Calculated properties

Calculations on a surface Cu atom (bonded to 9 Cu, and to F of the adsorbate; 0.1 Å above the adsorbate-free surface's top heavy atom; one of 7 alike) beside the adsorbed product of the step MoF6 → MoF5* + F* on pristine copper (111) substrate (coverage 1.14 per nm²) with r2SCAN+rVV10 (remark: may be in another magnetic state; the product may have lower forms) yield a d_min(Cu–Cu) of 2.50 angstrom, an upper end of the Cu–Cu bond-length range of 2.59 angstrom and a bond length between surface Cu and adsorbate F of 2.09 angstrom.